| Formula | Space group | System | Method | Remark | Result |
|---|---|---|---|---|---|
| wurtzite indium mononitride(11-20) surface | - | 7.1 Å film | r2SCAN meta-GGA | - | average nearest-neighbor distance 2.103 Å; film thickness (nucleus to nucleus) 5.396 Å; shortest interatomic contact 2.067 Å |
| trigonal CrPtTe4(10-10) surface | No. 164 | 6.9 Å film | DFT (PBEsol) | - | average nearest-neighbor distance 2.618 Å; film thickness (nucleus to nucleus) 5.925 Å; shortest interatomic contact 2.597 Å |
| TiWSi4 | F222 | (110) surface, 6.1 Å film | DFT (PBEsol) | - | average nearest-neighbor distance 2.446 Å; film thickness (nucleus to nucleus) 5.491 Å; shortest interatomic contact 2.361 Å |
| Lu2O3 (lutetium sesquioxide) | - | (0001) thin film, about 12 Å thick, with Se for the outermost O | DFT (PBE) | - | average nearest-neighbor distance 2.382 Å; vertical height h between the lowest and highest atoms 11.89 Å; nearest-neighbour separation between a substitutional atom and the host film 2.625 Å |
| Mg4SiGe | R-3m | (11-20) surface, 6.8 Å film | DFT (PBE) | - | average nearest-neighbor distance 2.727 Å; film thickness (nucleus to nucleus) 4.838 Å; shortest interatomic contact 2.687 Å |
| LiFeAs | P4/nmm | (100) surface, 7.5 Å film | DFT (PBEsol) | doubtful | average nearest-neighbor distance 2.404 Å; film thickness (nucleus to nucleus) 5.767 Å; shortest interatomic contact 2.254 Å |
| monoclinic CoSb2 | P21/c | (001) surface, 11.7 Å film | DFT (PBE) | - | average nearest-neighbor distance 2.496 Å; film thickness (nucleus to nucleus) 9.635 Å; shortest interatomic contact 2.451 Å |
| orthorhombic RuVO4(010) surface | No. 65 | 6.6 Å film | DFT-LDA | - | average nearest-neighbor distance 1.822 Å; film thickness (nucleus to nucleus) 6.437 Å; shortest interatomic contact 1.701 Å |
| trigonal SrAl2Si2(10-11) surface | No. 164 | 13.0 Å film | DFT (PBEsol) | - | average nearest-neighbor distance 2.603 Å; film thickness (nucleus to nucleus) 10.83 Å; shortest interatomic contact 2.394 Å |
| rhombohedral CdInAlO4(11-20) surface | No. 160 | 5.0 Å film | DFT (PBE) | - | average nearest-neighbor distance 1.956 Å; film thickness (nucleus to nucleus) 3.938 Å; shortest interatomic contact 1.776 Å |
| BaS (barium monosulfide) | - | (110) thin film, about 11 Å thick, with Pb for the outermost Ba | DFT (PBEsol) | - | average nearest-neighbor distance 2.970 Å; vertical height h between the lowest and highest atoms 8.541 Å; nearest-neighbour separation between a substitutional atom and the host film 2.865 Å |
| tetragonal Ge3C(100) surface | No. 115 | 12.7 Å film | DFT (PBEsol) | - | average nearest-neighbor distance 2.144 Å; film thickness (nucleus to nucleus) 12.43 Å; shortest interatomic contact 1.932 Å |
| hcp copper(0001) surface | No. 194 | 12.5 Å film | DFT (PBEsol) | - | average nearest-neighbor distance 2.514 Å; film thickness (nucleus to nucleus) 10.34 Å; shortest interatomic contact 2.514 Å |
| tetragonal Ga3AsSb2(100) surface | No. 119 | 6.3 Å film | DFT (PBEsol) | - | average nearest-neighbor distance 2.555 Å; film thickness (nucleus to nucleus) 4.858 Å; shortest interatomic contact 2.449 Å |
| anti-PbCl2-type dirubidium sulfide(010) surface | - | 7.6 Å film | DFT (PBEsol) | - | average nearest-neighbor distance 3.108 Å; film thickness (nucleus to nucleus) 6.678 Å; shortest interatomic contact 3.042 Å |
| orthorhombic dibismuth triselenide(100) surface | - | 5.8 Å film | DFT (PBE) | - | average nearest-neighbor distance 2.767 Å; film thickness (nucleus to nucleus) 5.531 Å; shortest interatomic contact 2.689 Å |
| orthorhombic CaAg(010) surface | No. 63 | 11.4 Å film | DFT (PBE) | - | average nearest-neighbor distance 3.022 Å; film thickness (nucleus to nucleus) 8.785 Å; shortest interatomic contact 2.869 Å |
| orthorhombic CoNiSi(100) surface | No. 31 | 5.5 Å film | DFT (PBE) | - | average nearest-neighbor distance 2.300 Å; film thickness (nucleus to nucleus) 3.864 Å; shortest interatomic contact 2.258 Å |
| B19 TiPt(001) surface | No. 51 | 19.3 Å film | DFT (PBEsol) | - | average nearest-neighbor distance 2.702 Å; film thickness (nucleus to nucleus) 17.19 Å; shortest interatomic contact 2.662 Å |
| NiPt | - | (110) thin film, about 8 Å thick ({100} on the underlying cubic axes), with Cu for the outermost Pt | DFT (PBEsol) | - | average nearest-neighbor distance 2.471 Å; vertical height h between the lowest and highest atoms 5.389 Å; nearest-neighbour separation between a substitutional atom and the host film 2.497 Å |
| orthorhombic TiSi (titanium monosilicide) | No. 65 | (100) face, 16.3 Å film | DFT (PBEsol) | - | average nearest-neighbor distance 2.611 Å; film thickness (nucleus to nucleus) 14.53 Å; shortest interatomic contact 2.589 Å |
| rhombohedral Li3Al2(0001) surface | No. 166 | 18.8 Å film | DFT (PBE) | - | average nearest-neighbor distance 2.713 Å; film thickness (nucleus to nucleus) 17.64 Å; shortest interatomic contact 2.680 Å |
| tetragonal LuNi2B2C (lutetium nickel borocarbide) | No. 139 | (100) face, 5.2 Å film | DFT (PBE) | - | average nearest-neighbor distance 1.829 Å; film thickness (nucleus to nucleus) 3.648 Å; shortest interatomic contact 1.449 Å |
| Sb2SeTe2 | Cm | sheet, 2 layers | rev-vdW-DF2 | - | average nearest-neighbor distance 2.953 Å; vertical height h between the lowest and highest atoms 17.37 Å; average interlayer spacing 10.01 Å |